We ran ωB97M-V/SMD//B3LYP-D4 on the first intermediate in the aqueous cleavage of the Si-Si bond of SiH(OH)-SiH2 in the ring SiH(OH)(SiH2)3 (a cluster model of amorphous silicon) by OH⁻ (3 further explicit waters, etchant at 1 mol/L, associative path; at this point: adduct) and found that its Wiberg bond index (WBI) for the Si-Si bond to the departing group is 0.91, its q_IAO(central Si) is 0.86 e and its q_IAO(leaving Si) is 0.12 e.

We ran ωB97M-V/SMD//B3LYP-D4 on the first transition state in the aqueous cleavage of the Si-Si bond of SiH2-SiH2 in the ring SiH2(SiH2)3 (a cluster model of amorphous silicon) by water (3 further explicit waters, in pure water, direct path with no adduct; at this point: Si-O forms, Si-Si breaks and H transfer) and found that its Wiberg bond index (WBI) for the Si-Si bond to the departing group is 0.11, its q_IAO(central Si) is 0.77 e, its q_IAO(leaving Si) is -0.37 e and its Wiberg bond index (WBI) for the incipient Si–O bond is 0.58.

We ran ωB97M-V/SMD//B3LYP-D4 on the second transition state in the aqueous cleavage of the Si-Si bond of SiH(GeH3)(SiH3)-SiH3 (a cluster model of SiGe) by OH⁻ (3 further explicit waters, etchant at 1 mol/L, associative path; at this point: Si-Si breaks) and found that its Wiberg bond index (WBI) for the Si-Si bond to the departing group is 0.33, its q_IAO(central Si) is 0.59 e and its q_IAO(leaving Si) is -0.15 e.

We ran ωB97M-V/SMD//B3LYP-D4 on the first transition state in the aqueous cleavage of the Si-Si bond of SiH2(OH)-SiF3 (a cluster model of silicon) by F⁻ (3 further explicit waters, etchant at 1 mol/L, associative path; at this point: Si-F forms) and found that its Wiberg bond index (WBI) for the Si-Si bond to the departing group is 0.88, its q_IAO(central Si) is 0.86 e, its q_IAO(leaving Si) is 1.58 e and its Wiberg bond index (WBI) for the incipient Si–F bond is 0.15.

When the intermediate in the aqueous oxidation of the Si-Si bond of SiHF2-SiH3 (a cluster model of silicon) by H2O2 (3 further explicit waters, etchant at 1 mol/L, multistep oxidation; at this point: adduct) is calculated with ωB97M-V/SMD//B3LYP-D4, the Wiberg bond index (WBI) for the Si-Si bond to the departing group is 0.89, the q_IAO(central Si) is 1.31 e, the q_IAO(leaving Si) is 0.29 e and the Wiberg bond order (WBO) of the new silicon–oxygen bond is 0.48.

When the second transition state in the aqueous oxidation of the Si-Si bond of SiH2(OH)-SiH2F (a cluster model of silicon) by H2O2 (3 further explicit waters, etchant at 1 mol/L, multistep oxidation; at this point: Si-O forms, Si-Si breaks, O-O breaks and 2 H transfers) is calculated with ωB97M-V/SMD//B3LYP-D4, the Wiberg bond index (WBI) for the Si-Si bond to the departing group is 0.71, the q_IAO(central Si) is 0.74 e, the q_IAO(leaving Si) is 1.07 e and the Wiberg bond index (WBI) for the incipient Si–O bond is 0.14.

When the second transition state in the aqueous cleavage of the Si-Si bond of Si(SiH3)F2-SiH3 (a cluster model of silicon) by HF with H3O⁺ (3 further explicit waters, etchant at 1 mol/L, its parts already together, associative path; at this point: Si-Si breaks and H transfer) is calculated with ωB97M-V/SMD//B3LYP-D4, the Wiberg bond index (WBI) for the Si-Si bond to the departing group is 0.34, the q_IAO(central Si) is 1.54 e and the q_IAO(leaving Si) is -0.14 e.

When the second transition state in the aqueous oxidation of the Si-Si bond of SiH(OH)-Si on an edge of a ten-atom cage cut from silicon and capped with H, as on a (100) face (a cluster model of silicon) by HO2⁻ (3 further explicit waters, etchant at 1 mol/L, multistep oxidation; at this point: Si-O forms, Si-Si breaks, O-O breaks and H transfer) is calculated with ωB97M-V/SMD//B3LYP-D4, the Wiberg bond index (WBI) for the Si-Si bond to the departing group is 0.64, the q_IAO(central Si) is 0.96 e and the q_IAO(leaving Si) is -0.04 e.

When the second transition state in the aqueous oxidation of the Si-Si bond of SiH-Si under the dimer of a nine-atom cage cut from Si(100) and capped with H (a cluster model of silicon) by HO2⁻ (3 further explicit waters, etchant at 1 mol/L, multistep oxidation; at this point: Si-O forms, Si-Si breaks and O-O breaks) is calculated with ωB97M-V/SMD//B3LYP-D4, the Wiberg bond index (WBI) for the Si-Si bond to the departing group is 0.68, the q_IAO(central Si) is 0.01 e, the q_IAO(leaving Si) is 0.61 e and the Wiberg bond index (WBI) for the incipient Si–O bond is 0.18.

When the second transition state in the aqueous cleavage of the Si-Si bond of SiH2(OH)-SiH2SiH3 (a cluster model of silicon) by HF (3 further explicit waters, etchant at 1 mol/L, associative path; at this point: Si-Si breaks) is calculated with ωB97M-V/SMD//B3LYP-D4, the Wiberg bond index (WBI) for the Si-Si bond to the departing group is 0.11, the q_IAO(central Si) is 1.42 e and the q_IAO(leaving Si) is -0.35 e.

We ran ωB97M-V/SMD//B3LYP-D4 on the second transition state in the aqueous cleavage of the Si-Si bond of Si(SiH3)(OH)2-SiH3 (a cluster model of silicon) by H2F3⁻ (3 further explicit waters, etchant at 1 mol/L, associative path; at this point: Si-Si breaks and 4 H transfers) and found that its Wiberg bond index (WBI) for the Si-Si bond to the departing group is 0.07, its q_IAO(central Si) is 1.56 e and its q_IAO(leaving Si) is -0.29 e.

When the first transition state in the aqueous cleavage of the Si-Si bond of SiH2(OH)-SiH3 (a cluster model of silicon) by F⁻ (3 further explicit waters, etchant at 1 mol/L, associative path; at this point: Si-F forms) is calculated with ωB97M-V/SMD//B3LYP-D4, the Wiberg bond index (WBI) for the Si-Si bond to the departing group is 0.95, the q_IAO(central Si) is 0.89 e, the q_IAO(leaving Si) is 0.34 e and the Wiberg bond index (WBI) for the incipient Si–F bond is 0.16.

We ran ωB97M-V/SMD//B3LYP-D4 on the first intermediate in the aqueous cleavage of the Si-Si bond of SiH2(OH)-SiH2SiH3 (a cluster model of silicon) by OH⁻ (3 further explicit waters, etchant at 1 mol/L, associative path; at this point: adduct) and found that its Wiberg bond index (WBI) for the Si-Si bond to the departing group is 0.90, its q_IAO(central Si) is 0.92 e and its q_IAO(leaving Si) is 0.09 e.

We ran ωB97M-V/SMD//B3LYP-D4 on the second transition state in the aqueous oxidation of the Si-Si bond of SiH2(OH)-SiH2SiH3 (a cluster model of silicon) by H2O2 (3 further explicit waters, etchant at 1 mol/L, multistep oxidation; at this point: Si-O forms, Si-Si breaks, O-O breaks and H transfer) and found that its Wiberg bond index (WBI) for the Si-Si bond to the departing group is 0.72, its q_IAO(central Si) is 1.03 e and its q_IAO(leaving Si) is 0.15 e.

We ran ωB97M-V/SMD//B3LYP-D4 on the first transition state in the aqueous cleavage of the Si-Si bond of Si(OH)2F-SiH3 (a cluster model of silicon) by F⁻ (3 further explicit waters, etchant at 1 mol/L, associative path; at this point: Si-F forms) and found that its Wiberg bond index (WBI) for the Si-Si bond to the departing group is 0.90, its q_IAO(central Si) is 1.58 e, its q_IAO(leaving Si) is 0.30 e and its Wiberg bond index (WBI) for the incipient Si–F bond is 0.15.

We ran ωB97M-V/SMD//B3LYP-D4 on the first transition state in the aqueous cleavage of the Si-Si bond of SiH2(OH)-SiH2F (a cluster model of silicon) by water (3 further explicit waters, in pure water, associative path; at this point: Si-O forms and 2 H transfers) and found that its Wiberg bond index (WBI) for the Si-Si bond to the departing group is 0.92, its q_IAO(central Si) is 0.93 e, its q_IAO(leaving Si) is 0.76 e and its Wiberg bond index (WBI) for the incipient Si–O bond is 0.44.